Relaxed structures from a DFT study of interstitial O near the interface of Al2O3 on cation-terminated In0.5Ga0.5As(001)

They can include metastable forms and reference structures, such as a clean host or a free molecule. Learned potentials proposed many of the starting structures, and made any amorphous part.

A periodic cell (Al116As96Ga56H4In56O197), relaxed in HSE06:
525
Lattice="11.849 11.7451 0 -11.849 11.7451 0 0.4268 0.5867 31.418" pbc="T T T"
In -5.319 5.626 0.017
Ga -2.768 14.832 0.026
In -5.337 17.378 0.016
Ga -2.75 3.128 0.084
O -3.982 10.575 0.125
O 7.874 10.565 0.125
In 0.524 11.823 0.082
In -11.344 11.85 0.061
Ga 2.673 3.316 0.239
Ga 2.692 15.028 0.225
In -0.42 6.606 0.269
In -0.414 18.344 0.258
In -5.707 11.792 0.459
In 6.153 11.783 0.461
Ga 2.95 9.146 0.849
Ga -8.905 9.162 0.832
Ga 8.975 9.249 0.835
Ga -2.879 9.261 0.834
As 4.401 4.745 1.526
As 4.428 16.462 1.506
As -1.549 16.372 1.568
As -1.582 4.713 1.657
As -4.197 13.548 1.652
As 7.668 13.536 1.656
As -4.308 7.452 1.754
As 1.559 7.463 1.827
As -10.151 13.411 1.827
As 1.736 13.378 1.822
As -4.297 19.179 1.751
As 1.591 19.189 1.794
As -1.292 10.766 1.87
As 10.549 10.777 1.86
As -7.412 10.626 2.018
As 4.467 10.596 2.02
In 0.066 3.225 3.111
In 0.081 14.92 3.09
In -5.901 15.024 3.086
In 5.961 14.998 3.08
Ga -2.915 17.694 3.134
Ga 3.119 6.085 3.201
Ga -2.813 12.109 3.218
Ga 9.047 12.115 3.235
Ga 3.16 17.81 3.175
In 0.162 20.902 3.244
Ga -2.942 6.075 3.256
In 6.039 8.935 3.302
In -5.828 8.964 3.281
In 0.099 9.115 3.307
Ga -8.826 12.102 3.41
Ga 3.051 12.064 3.409
As -1.228 18.999 4.404
As 1.7 4.632 4.638
As -4.198 10.54 4.627
As 7.656 10.541 4.635
As 1.823 16.253 4.576
As -1.52 1.857 4.715
As -4.309 4.625 4.698
As -7.49 7.595 4.728
As -1.53 7.584 4.68
As 4.352 7.599 4.745
As 4.526 13.508 4.721
As -7.368 13.561 4.724
As -1.517 13.589 4.706
As -4.3 16.392 4.696
As 1.699 10.538 4.798
As -10.155 10.555 4.81
O -2.127 19.554 5.804
In 0.114 6.131 6.116
Ga -2.873 9.083 6.145
In -5.793 12.003 6.128
In 0.287 17.709 6.079
In 0.044 0.332 6.169
Ga -2.912 3.233 6.206
Ga 3.057 3.231 6.179
In -5.853 6.137 6.167
In 6.013 6.172 6.182
Ga -8.802 9.077 6.235
In 6.071 11.977 6.155
In 0.062 12.063 6.155
Ga 3.118 14.905 6.175
Ga -2.896 14.989 6.189
Ga 3.044 9.087 6.253
Ga 8.789 9.25 6.398
As 1.681 1.761 7.637
As -1.505 4.702 7.625
As 4.411 4.698 7.644
As -4.255 7.629 7.62
As -7.408 10.571 7.635
As -1.521 10.565 7.615
As -4.241 13.483 7.641
As 1.67 13.513 7.637
As 4.402 16.434 7.647
As -1.507 16.492 7.592
As 1.65 19.337 7.629
As 1.659 7.599 7.655
As 4.421 10.585 7.662
As 10.311 10.664 7.708
As 7.596 13.486 7.669
As 7.453 7.682 7.762
In 0.072 3.22 9.108
Ga 3.038 6.144 9.114
Ga -2.871 6.171 9.087
In -5.843 9.089 9.111
In 0.055 9.092 9.093
Ga -8.802 12.029 9.097
Ga -2.875 12.018 9.109
Ga 3.028 12.047 9.108
In -5.841 14.965 9.099
In 0.048 14.993 9.085
In 5.998 14.973 9.114
Ga 3.033 17.899 9.105
Ga -2.888 17.959 9.072
In 0.032 20.827 9.071
In 5.899 9.123 9.237
Ga 8.964 12.081 9.188
As -10.202 10.55 10.531
As -4.23 16.456 10.544
As -4.237 4.712 10.563
As 1.653 4.706 10.575
As -1.512 7.613 10.583
As 4.358 7.581 10.645
As -4.24 10.546 10.577
As 1.644 10.566 10.557
As 7.589 10.572 10.614
As -7.441 13.504 10.567
As -1.507 13.492 10.574
As 4.398 13.513 10.58
As 10.349 13.523 10.631
As 1.646 16.459 10.564
As 4.417 19.342 10.573
As -1.521 19.367 10.587
Ga 3.028 3.24 12.01
Ga -2.894 9.059 12.045
Ga 2.96 9.065 12.021
In -5.807 12.062 12.021
Ga -2.869 14.996 12.014
Ga 3.016 14.997 12.009
Ga 2.997 20.807 11.974
Ga -2.868 3.273 12.051
In -5.811 6.166 12.073
In 0.085 6.167 12.086
In 6.047 6.152 12.075
Ga 8.947 9.07 12.051
In 0.075 12.025 12.069
In 11.94 12.006 12.069
In 6.027 12.084 12.054
In 0.081 17.915 12.079
As -7.458 10.53 13.36
As 4.38 10.535 13.377
As 1.65 1.823 13.491
As 4.413 4.673 13.494
As -1.54 10.515 13.504
As 10.313 10.516 13.508
As -4.231 13.569 13.489
As 1.642 13.578 13.492
As 7.616 13.583 13.511
As -1.495 16.416 13.543
As 4.408 16.427 13.49
As -1.49 4.683 13.566
As -4.206 7.6 13.586
As 1.636 7.656 13.584
As -4.207 19.343 13.586
As 1.658 19.406 13.552
Ga -8.777 12.031 14.771
Ga 3.061 12.04 14.777
In -5.87 9.159 14.888
In 5.977 9.158 14.889
Ga -2.87 12.059 14.903
Ga 8.982 12.061 14.908
Ga 3.047 17.886 14.946
Ga 3.051 6.135 14.95
In -5.88 14.958 15.003
In 5.961 14.972 15.012
In 0.082 3.239 15.094
Ga -2.834 6.092 15.091
In -0.061 9.023 15.074
In 0.076 14.993 15.093
Ga -2.831 17.829 15.077
In -0.043 20.763 15.059
As -10.257 10.721 16.226
As 1.586 10.724 16.229
As -4.407 10.78 16.313
As 7.444 10.778 16.313
As -7.331 13.236 16.338
As 4.513 13.243 16.341
As 4.5 7.586 16.382
As 4.499 19.334 16.38
As 1.761 4.714 16.497
As -1.483 13.369 16.49
As 10.368 13.368 16.495
As -4.213 16.303 16.53
As 7.632 16.309 16.539
As 1.759 16.465 16.496
As -1.464 7.465 16.694
As -1.456 19.206 16.68
Ga 2.896 9.071 17.412
Ga 2.896 20.815 17.416
Ga -3.099 9.128 17.503
Ga 8.756 9.123 17.498
Ga -8.77 14.666 17.64
Ga 3.076 14.672 17.642
In -5.443 6.467 17.804
In 6.412 6.462 17.798
In 0.412 0.521 18.015
In 0.409 12.272 18.014
Ga -2.982 14.586 18.012
Ga 8.867 14.588 18.015
O 1.534 8.014 18.163
O 1.536 19.757 18.166
In 0.497 6.205 18.308
In -5.754 12.153 18.288
In 6.096 12.153 18.286
In 0.495 17.951 18.309
O -4.474 8.178 18.397
O 7.383 8.172 18.393
O 1.628 2.137 18.591
O 1.627 13.886 18.592
O -3.993 13.251 18.931
O 7.855 13.252 18.934
H -2.218 3.735 19.035
O -7.501 15.087 18.951
O 4.346 15.089 18.955
H -2.217 15.478 19.032
O -9.009 10.027 19.096
O 2.841 10.028 19.093
O -3.083 10.17 19.125
O 8.77 10.167 19.122
O 3.391 6.025 19.518
O 3.393 17.774 19.523
Al 1.381 8.998 19.596
O -7.489 12.457 19.601
O 4.365 12.457 19.603
Al 1.382 20.74 19.601
O -6.097 10.271 19.682
O 5.755 10.267 19.678
O 0.742 4.636 19.765
Al 4.598 4.845 19.797
Al -4.611 9.31 19.766
Al 7.242 9.305 19.761
O 0.742 16.382 19.767
Al 4.599 16.591 19.801
O -5.764 17.585 19.786
O 6.085 17.587 19.792
O -0.313 9.354 19.852
O -0.183 11.78 19.932
O 11.664 11.781 19.934
O -0.31 21.1 19.855
Al 1.179 2.972 20.076
Al -1.634 10.647 20.128
Al 10.216 10.645 20.129
Al -7.783 10.8 20.149
Al 4.069 10.799 20.146
Al 1.179 14.719 20.079
O -0.035 6.968 20.466
O -0.033 18.714 20.468
Al -7.443 14.002 20.58
Al 4.406 14.003 20.582
O -0.352 2.51 20.825
Al -3.804 13.229 20.752
Al 8.043 13.23 20.754
O -0.351 14.255 20.828
O 2.3 8.328 20.949
O -5.543 13.959 20.901
O 6.306 13.962 20.906
Al 3.126 6.818 20.999
Al 3.127 18.563 21.006
O 2.301 20.072 20.955
O 2.63 2.941 21.091
O -2.244 12.241 21.112
O 9.603 12.24 21.116
O 2.63 14.688 21.094
Al 0.485 5.524 21.248
O -4.627 8.217 21.197
O 7.224 8.214 21.194
Al -0.808 8.349 21.338
Al 0.486 17.27 21.25
Al -0.806 20.094 21.34
Al -5.62 6.718 21.361
Al 6.23 6.715 21.355
O -2.228 9.542 21.407
O -7.064 15.774 21.379
O 4.785 15.776 21.384
O -2.228 21.283 21.404
O -3.246 14.847 21.502
O 8.602 14.848 21.503
Al -0.391 12.591 21.618
Al 11.455 12.593 21.622
O -8.626 10.629 21.8
O 3.224 10.631 21.796
Al -1.519 3.29 21.945
O -4.466 11.939 21.923
O 7.381 11.942 21.926
Al -1.52 15.035 21.949
Al -5.104 15.437 21.911
Al 6.745 15.441 21.914
O 2.15 5.669 21.992
O 4.584 6.929 21.98
O 2.15 17.412 21.996
O 4.584 18.677 21.989
O -0.859 4.916 22.235
O -7.507 12.947 22.171
O 4.342 12.95 22.173
O -0.859 16.661 22.235
Al 3.098 4.09 22.434
O -10.568 12.676 22.382
O 1.282 12.678 22.382
Al 3.1 15.836 22.439
O -4.884 17.188 22.352
O 6.964 17.19 22.357
O -1.92 7.396 22.466
Al -3.321 8.555 22.49
O 0.377 9.046 22.523
Al 2.193 9.257 22.465
O -1.916 19.141 22.47
Al -3.319 20.298 22.489
O 0.376 20.794 22.527
Al 2.193 21.001 22.472
Al -5.827 12.84 22.608
Al 6.022 12.846 22.612
Al -2.826 11.491 22.797
Al 9.018 11.497 22.802
Al -8.943 12.118 22.813
Al 2.906 12.118 22.813
O -0.941 11.436 23.004
O 10.904 11.438 23.011
O -0.806 2.327 23.254
O -0.807 14.078 23.262
O -5.285 14.439 23.354
O 6.564 14.446 23.36
Al -1.539 6.038 23.489
Al -1.536 17.782 23.494
O 1.637 3.751 23.604
O 2.922 8.105 23.622
O 1.641 15.495 23.61
O 2.919 19.847 23.631
O 4.187 4.76 23.693
O -3.263 9.964 23.658
O 8.588 9.964 23.657
O 4.19 16.506 23.699
Al 1.068 2.065 23.783
Al 3.841 6.565 23.795
O -4.212 7.692 23.831
Al -0.005 10.224 23.805
Al 1.065 13.812 23.783
Al 3.844 18.31 23.805
O -4.208 19.435 23.83
Al -0.006 21.97 23.81
O -2.959 12.896 23.95
Al -4.54 5.993 24.044
O 8.882 12.905 23.955
Al -4.539 17.735 24.039
O 1.825 10.329 24.06
O 1.825 22.074 24.065
O -2.866 5.185 24.244
O -2.865 16.926 24.245
O -0.067 6.365 24.437
O -5.634 12.206 24.377
O 6.211 12.213 24.379
O -9.019 13.033 24.355
O 2.83 13.029 24.357
O -0.06 18.105 24.44
Al -4.465 13.513 24.583
Al 7.378 13.522 24.595
Al 1.213 5.114 24.717
O 5.314 6.816 24.724
Al 1.22 16.855 24.728
O 5.314 18.561 24.738
Al -1.508 13.435 24.916
Al 10.344 13.435 24.909
Al -3.641 8.945 25.088
Al 8.214 8.944 25.087
Al 2.434 8.975 25.083
Al 2.433 20.722 25.091
O 0.273 1.462 25.231
O 2.656 5.949 25.238
O -0.792 9.561 25.228
O 0.273 13.204 25.23
Al -6.782 16.409 25.236
Al 5.07 16.406 25.242
O -5.023 16.535 25.24
O 6.83 16.536 25.245
O -0.788 21.305 25.234
O 2.665 17.687 25.252
O -5.46 9.553 25.4
O 6.392 9.554 25.39
O -2.342 7.571 25.55
O -2.336 19.315 25.545
Al -3.283 4.149 25.715
Al -0.416 7.774 25.7
Al -3.287 15.891 25.717
Al -0.412 19.515 25.7
O -1.58 3.367 25.79
O -1.579 15.111 25.804
Al -6.419 8.166 25.896
Al 5.432 8.166 25.878
Al -5.727 11.237 25.864
Al 6.122 11.234 25.857
Al -8.123 13.22 25.878
Al 3.734 13.212 25.877
O -3.974 14.264 26.035
O -7.204 14.788 25.964
O 4.655 14.78 25.963
O 7.872 14.268 26.054
O 1.278 8.319 26.205
O 3.761 8.757 26.199
O 1.279 20.057 26.209
O 3.759 20.508 26.209
O 1.061 4.317 26.3
O -2.065 12.255 26.294
O 9.786 12.252 26.285
O 1.069 16.053 26.31
O -7.228 11.832 26.544
O 4.62 11.818 26.54
O -3.219 9.708 26.679
O 8.63 9.706 26.68
Al -1.53 10.512 26.684
Al 10.323 10.511 26.69
Al 0.771 1.058 26.834
Al 0.784 12.792 26.826
O 4.546 5.375 26.89
O 4.56 17.107 26.904
Al 2.643 5.114 27.003
O 0.287 11.177 27.049
Al 2.653 16.852 27.016
O -0.681 18.31 27.047
Al -2.444 18.402 27.046
Al -0.396 3.674 27.09
O -0.682 6.576 27.05
Al -2.446 6.661 27.053
O -5.246 7.474 27.081
O 6.594 7.484 27.077
O -9.424 13.239 27.117
O 2.434 13.23 27.116
Al -0.388 15.404 27.096
O 0.282 22.93 27.056
O -4.861 12.06 27.221
O 6.988 12.059 27.212
O -3.126 16.81 27.249
O -3.105 5.056 27.255
Al 8.496 13.039 27.374
Al -3.36 13.057 27.384
Al 2.64 8.096 27.579
Al 2.634 19.842 27.587
Al -6.984 15.43 27.728
Al 4.881 15.413 27.731
O -0.263 2.077 27.87
O -0.253 13.802 27.872
O 1.951 6.461 27.971
Al 7.664 8.847 28.02
Al -4.182 8.851 28.021
O 1.952 18.2 27.979
Al 5.611 6.351 28.116
Al 5.628 18.08 28.121
O 3.118 3.822 28.197
O -0.989 9.453 28.191
O 3.131 15.555 28.204
O -0.991 21.207 28.204
Al 0.294 6.214 28.441
O 4.196 7.573 28.398
O -5.749 9.701 28.439
O 6.097 9.718 28.439
Al -6.401 12.145 28.352
Al 5.452 12.119 28.352
Al 0.292 17.947 28.438
O 4.198 19.31 28.394
O -2.957 7.477 28.464
O 4.942 13.844 28.467
O -6.916 13.865 28.472
O -3.155 14.443 28.521
O 8.797 14.427 28.527
O -5.598 16.393 28.476
O 6.286 16.366 28.472
O -2.955 19.221 28.453
Al 0.421 10.386 28.584
Al 0.402 22.163 28.605
O -0.068 4.504 28.683
O 2.012 9.522 28.671
Al -8.744 13.712 28.748
Al 3.114 13.696 28.75
Al -3.865 15.998 28.712
Al 8.026 15.975 28.718
O -0.065 16.235 28.688
O 1.997 21.28 28.673
O 9.266 12.075 28.84
O -2.567 12.097 28.855
O -8.104 11.918 29.136
O 3.75 11.9 29.138
Al -1.157 13.067 29.242
Al 10.617 13.141 29.232
Al -1.826 8.486 29.445
Al -6.622 8.563 29.415
Al 5.23 8.571 29.416
Al -1.827 20.225 29.443
O -3.362 9.534 29.487
O 8.477 9.516 29.496
O 6.204 7.119 29.743
O -0.367 7.202 29.673
Al -8.787 10.484 29.743
O -0.012 11.716 29.721
O -0.373 18.937 29.666
O -0.053 23.513 29.717
O -5.651 7.106 29.75
Al 3.067 10.471 29.754
Al -3.753 11.181 29.777
Al 8.094 11.165 29.779
O -5.313 12.04 29.835
O 6.543 12.038 29.836
O 1.744 2.135 29.913
O 1.747 13.854 29.909
Al 0.659 3.537 30.015
Al 0.666 15.259 30.013
O -3.521 4.749 30.439
O -3.542 16.503 30.433
O -0.934 14.381 30.533
O -0.941 2.681 30.556
O -7.636 9.389 30.563
O 4.217 9.376 30.576
H -7.702 15.008 30.686
H 4.167 14.97 30.677
O 1.501 4.644 31.071
O 1.521 16.357 31.067
O -1.397 8.787 31.177
O -9.674 10.78 31.231
O 2.187 10.76 31.244
O -1.387 20.528 31.176
